{"compound": "Ge5SeS5", "space_group": "P1", "method": "PBEsol", "mean distance from S to its 5 nearest neighbours [Å]": 2.597}
{"compound": "NaAg3ZrSe2S2", "space_group": "Cmm2, orthorhombic", "method": "HSE06", "mean distance from S to its 5 nearest neighbours [Å]": 2.615}
{"compound": "Nb4SeS", "space_group": "Imma", "method": "r2SCAN+D3(BJ)", "mean distance from S to its 5 nearest neighbours [Å]": 2.561}
{"compound": "Ta6Te3S", "space_group": "Amm2, orthorhombic", "method": "r2SCAN+D3(BJ)", "mean distance from S to its 5 nearest neighbours [Å]": 2.592}